crystal	symmetry	case	functional	remark	result
m-zirconium oxide	-	Sc–H defect pair (Sc_Zr–H_i), charge +1, spin 1/2, about C1 symmetry, nucleus: O with 3 Zr at 2.02 to 2.24 Å, 2.77 Å from the atom with the most spin	DFT-HSE06	a lower, rearranged state exists	principal ¹⁷O hyperfine value (smallest in size) 0.11 MHz; principal ¹⁷O hyperfine value (middle in size) -0.29 MHz; principal ¹⁷O hyperfine value (largest in size) -25.0 MHz; core-polarization part of the isotropic ¹⁷O hyperfine coupling 6.99 MHz
surface reaction HCOOH* → HCO* + OH* on the (211) facet of Ir precovered with 1.6 acac nm⁻²	-	1.82 nm² cell, acac: acetylacetonate	RPBE//rev-vdW-DF2	the layer rearranges into a lower form than its reference; the layer has a lower arrangement that the search missed; counts from the reactant's rearranged layer; the top may be too high, as its layer is in a higher form than the reactant's; the search may have missed a lower arrangement of the layer	activation barrier from the adsorbed reactant 0.83 eV
interstitial H at the (100) twin boundary in monoclinic HfO2	-	most stable interstitial site, charge +1, one solute atom per 1.10 nm²	DFT-r2SCAN	not checked against measurements; no finite-size charge correction	segregation energy from an interstitial site in bulk HfO2 (negative if bound) -0.03 eV
P at the Σ3 (112)[1-10] symmetric tilt grain boundary in bcc W	-	one solute atom per 0.74 nm²	DFT-PBEsol	only its sign in r2SCAN was checked against measurements	Rice-Wang change in the work of separation per solute atom (negative if embrittling) (solute at its most stable site on either fracture surface) -2.83 eV
zinc-blende Ge0.5Si0.5	-	Ta on the Si site (TaSi)	DFT-r2SCAN	the spin is unsure	unpaired electrons (charge -1) 2; local moment on the Ta atom (charge 0, in its PAW sphere) 0.62 μB; local moment on the Ta atom (charge -1, in its PAW sphere) 1.08 μB
clean GaAs(001)(2×4)-β2	-	reaction CCl4(g) → CCl3* + Cl* (dissociative adsorption; CCl3 goes to the As atom and Cl to the Ga atom) at a threefold atom at the trench's edge and the dimer atom that it bears (bare Ga and bare As), 2.55 nm² simulation cell	transition-state theory on RPBE//r²SCAN+rVV10	r2SCAN+rVV10 missed its lab check on barriers; a carrier lies partly on the slab's underside; a spin crossing wasn't calculated; a structure isn't fully relaxed; its electronic state is in doubt; the path was followed in a higher electronic state	log10 of the rate of crossing the barrier in s⁻¹ (from the gas at 1 Torr, per free site, 400 °C) -3.7; log10 of the rate of crossing the barrier in s⁻¹ (from the gas at 1 Torr, per free site, 550 °C) -2.5; log10 of the rate of crossing the barrier in s⁻¹ (from the gas at 1 Torr, per free site, 700 °C) -1.7
bare β-Si3N4(10-10)	-	C atom (in C6H6N; bonded to H and 2 C; one of 4 alike) of reacted aniline (split into C6H6N (on Si) and H (on N)), coverage 0.76 per nm²	r²SCAN ΔSCF on r²SCAN+rVV10 geometries	its lab check passed, but had no case like this; other products may be lower; less sure, as electrons probably drifted into a level that the hole pulls down	core-level C 1s binding energy (from the vacuum level of the adsorbate-free surface, calibrated to one measured line) 290.99 eV
amorphous InZnO_x (In/Zn = 2/1)	-	O atom (of a hydroxyl; neighbours In at 2.16 Å (which has 6 O), In at 2.17 Å (5 O), In at 2.33 Å (5 O); H at 0.990 Å; 0.99 Å from the defect) at interstitial H (charge +1; as a hydroxyl; nearest metals In at 2.6 Å, In at 2.6 Å, In at 2.7 Å, Zn at 2.8 Å and Zn at 2.9 Å), smeared by 1 eV, energy axis anchored to the peak position measured for ZnO	r²SCAN with a full core hole	not checked against measurements; a learned potential made the glass	peak cross-section of the O K-edge absorption (the only peak) 1.46 Mb
Si(100)-(2×1):H with H–Si–Si–H dimers	-	Zr atom (in C9H17N2Zr; bonded to 2 N and 5 C, and to Si of the surface) of the adsorbed product of the step Si-H* + ZrCp(NMe2)3 → Si-Zr(C5H5)(NMe2)2* + HNMe2, surface concentration Γ = 0.85 nm⁻²	HSE06 ΔSCF on r²SCAN+rVV10 geometries	its lab check passed, but had no case like this; its calibration, in a metal, may not carry over; the product may have lower forms; less sure for a transition metal in a compound	core-level Zr 3d5/2 binding energy (from the vacuum level of the adsorbate-free surface, calibrated to one measured line) 185.13 eV
amorphous GaZnO_x (Ga/Zn = 1/2)	-	Zn atom (bonded to 4 O and 1 H; to 4 O without the defect; 1.97 Å from the defect) at interstitial H (charge -1; as H on metal; nearest metals Zn at 1.6 Å, Zn at 2.0 Å, Zn at 2.4 Å, Ga at 2.5 Å and Ga at 2.9 Å)	DFT-r2SCAN	not checked against measurements; a learned potential made the glass; usually not the lowest form at this charge; includes a lasting rearrangement of the glass; without the cell's charged background, about 0.2 eV higher per unit of positive charge; with the core hole its sign may differ	initial-state Zn 1s binding-energy shift (relative to its element's mean in the defect-free film) 0.32 eV; initial-state Zn 1s binding-energy shift (relative to the same atom without the defect) -0.33 eV
the reaction Ru(Me-amd)2(CO)2* → Ru(Me-amd)2(CO)* + CO* on Ru(10-15) precovered with 5.9 O per nm²	-	1.69 nm² cell, Me-amd: N,N'-dimethylacetamidinate	RPBE//rev-vdW-DF2	the layer rearranges into a higher form than its reference, and a lower one may exist; the search may have missed a lower arrangement of the layer; only an estimate, as no saddle converged	energy of the transition state relative to the gas-phase reactant 0.74 eV
gaseous CH2NMe2	-	name: dimethylaminomethyl radical	G0W0@ωB97X-D3(BJ)//ωB97X-D3(BJ)	not checked against measurements	binding energy of occupied level 7 (counted from the highest, with levels of like energy grouped) 14.3 eV; binding energy of occupied level 8 (counted from the highest, with levels of like energy grouped) 15.9 eV; binding energy of occupied level 9 (counted from the highest, with levels of like energy grouped) 16.3 eV; binding energy of occupied level 10 (counted from the highest, with levels of like energy grouped) 16.5 eV; binding energy of occupied level 11 (counted from the highest, with levels of like energy grouped) 19.2 eV; binding energy of occupied level 12 (counted from the highest, with levels of like energy grouped) 19.7 eV
fully NH-covered TiN(111), with NH on the N sites that continue the bulk lattice	-	O atom (bonded to Ru; accepting an H bond from N; one of 2 alike) of intact adsorbed RuO4, surface concentration Γ = 1.08 nm⁻²	PBEsol ΔSCF on r²SCAN+rVV10 geometries	not checked against measurements; an idealized termination; a bond of the surface opens	core-level O 1s binding-energy shift (relative to O bonded to Ru in gaseous RuO4, after adding the adsorbate-free surface's work function) -7.16 eV
amorphous form of In2O3	-	O atom (bonded to 4 In; to 3 In without the defect; 3.02 Å from the defect) at interstitial H (charge -1; as a hydroxyl; nearest metals In at 2.6 Å, In at 2.7 Å, In at 2.8 Å, In at 2.8 Å and In at 2.9 Å)	LAK on r²SCAN geometries	such values missed their lab check; a learned potential made the glass; metals trap two of the electrons, and in HSE06 such forms are almost never as stable as charge +1; includes a lasting rearrangement of the glass	quadrupole coupling C_Q of ¹⁷O 1.15 MHz
silanol-terminated SiO2(101) in the α-cristobalite structure, α_OH = 4.9 OH/nm² (single silanols only)	-	reaction O-Ni(C5H5)* + H2S → O-Ni(SH)* + CpH (co-reactant's ligand exchange; following O-H* + NiCp2 → O-Ni(C5H5)* + CpH; the grafted Ni is bonded to one O of the surface), 1.63 nm² simulation cell	r²SCAN+rVV10	this method missed its lab check on barriers; a spin crossing wasn't calculated	activation barrier (from the adsorbed state) 0.90 eV; transition-state energy (relative to the separated reactants) 0.32 eV; reverse barrier (from the adsorbed products) 1.04 eV; overall barrier (largest rise from any state to a later one, desorption included) 1.26 eV
α-aluminium oxide	R-3c, No. 167	S on the O site (SO)	r²SCAN with HSE06 band edges	an unsure finite-size correction; the host's gap may be too narrow	transition level above valence band (+5/+4) 1.24 eV; transition level below conduction band (+5/+4) 6.87 eV; transition level above valence band (+4/0) 2.03 eV; transition level below conduction band (+4/0) 6.08 eV
Cl on O's site in amorphous Ga-Zn oxide (Ga:Zn = 1:5)	-	at an O site originally bonded to Zn at 1.82 Å, Zn at 2.05 Å, Zn at 2.12 Å, Zn at 2.18 Å	DD-PBE0	a learned potential made the glass; not checked against measurements; one site in one model; includes a lasting rearrangement of the glass	reaction energy of filling the O vacancy (negative if favourable) (from ½Cl2, charge 0 when empty and +1 when filled, Fermi level at the conduction band minimum) -2.43 eV; reaction energy of filling the O vacancy (negative if favourable) (from ½Cl2, charge +2 when empty and +1 when filled, Fermi level at the conduction band minimum) -3.79 eV
polar orthorhombic (Pca21) ZrO2 with Sc on 6.25% of the cation sites and V on 6.25% of the cation sites	-	stress-free, one quasi-random Zr28Sc2V2O64 cell, uniform polarization reversal through the tetragonal structure	DFT (LDA)	the same calculation in r2SCAN+rVV10 missed its lab check; real films switch at far lower fields	intrinsic coercive field from the path's steepest slope (forward) 9.4 MV/cm; intrinsic coercive field from the path's steepest slope (backward) 9.4 MV/cm
Ti–N bond breaking by OH⁻(aq) in the Ti(OH)3-NHTi(OH)3 cluster model of an oxidized Ti nitride surface	-	3 additional explicit water molecules, 1 M etchant, hydrolysis	ωB97M-V/SMD//B3LYP-D4	this method missed its lab check; the metal has fewer neighbors than in many solids, so may react far more easily than its film; the metal may hold too few waters; ωB97M-V's barriers on metals are below measured ones; forms with a further bridge, which can be much lower, were left out	Gibbs energy barrier at 25 °C (largest rise from the reactants or any minimum reached first) 17.6 kJ/mol; log10 of the Eyring rate per bond in s⁻¹ (25 °C, 1 mol/L of etchant) 9.7
amorphous InGaZnO4 quenched at 270 K/ps	-	O atom (bonded to 1 In, 1 Ga and 2 Zn; to 1 In, 1 Ga and 1 Zn without the defect; 2.52 Å from the defect) at an O vacancy with one H 3.0 Å away (charge -1; as H on metal; the missing O was bonded to 1 In, 1 Ga and 1 Zn; the metals nearest to the vacant site are Zn at 1.6 Å, In at 2.0 Å, Ga at 2.5 Å, Zn at 3.1 Å and Zn at 3.5 Å)	LAK on r²SCAN geometries	such values missed their lab check; a learned potential made the glass; it may ionize in a larger cell; metals trap two of the electrons, and in HSE06 such forms are almost never as stable as charge +1; includes a lasting rearrangement of the glass	quadrupole coupling C_Q of ¹⁷O -2.00 MHz
S on O's site near the interface of amorphous HfO2 on monolayer WS2	-	6.0 Å into the amorphous HfO2 from interface 1, at a site bonded to 3 Hf, Fermi level at the VBM of monolayer WS2, against orthorhombic S8 and O2 molecules	HSE06+D3(BJ)	one site in one model; not checked against measurements	formation energy (charge +2) 1.99 eV; formation energy (charge +1) 3.20 eV; formation energy (charge 0) 3.18 eV
bixbyite lanthanum(III) oxide	-	Sb on the La site (SbLa), 8a site, 6-fold coordinated by O, average neighbour distance 2.45 Å, with elemental reservoirs	rev-vdW-DF2 with HSE06 band edges	not checked against measurements	formation energy with Fermi level in mid gap 6.07 eV; most stable charge with Fermi level in mid gap 2 e
interstitial Ga near the interface of amorphous Al2O3 on amorphous InGa3Zn2O8	-	1.8 Å into the amorphous InGa3Zn2O8 from interface 1, bonded to 4 O at charge +3, bonded to 3 O + 1 Zn at charge +1, Fermi level at the VBM of amorphous InGa3Zn2O8, against α-Ga	HISS	one site in one model; includes a wider rearrangement of the stack; not converged with the cell's size; an unsure charge correction; its depth differs with its charge; a hybrid's energy for a metal is a doubtful reference; not checked against measurements	formation energy (charge +3) -10.36 eV
O vacancy with added N near the HfO2/GaN(0001) interface	-	HfO2/GaN interface #1 (Ga-polar, (0001)), 0.8 Å on the amorphous HfO2 side	DFT-r2SCAN	one site in one model; includes a wider rearrangement of the stack; a lower structure may be missing; not checked against measurements	passivation reaction energy (negative if exothermic) exchanging atoms with N2 molecules (Fermi level at mid-gap of GaN) -0.50 eV; passivation reaction energy (negative if exothermic) from NH3, releasing 3/2 H2 (Fermi level at mid-gap of GaN) 0.49 eV